DFT results

CaSnN2 (#166)
functional: r²SCAN
electron DOS effective mass: 0.20 mₑ
NC (300 K): 2.3e+18 cm^-3
energy separation to the next conduction band: 2.24 eV
hole effective mass: 0.79 mₑ
density of states effective mass of holes: 2.9 mₑ
effective valence band density of states (300 K): 1.2e+20 cm^-3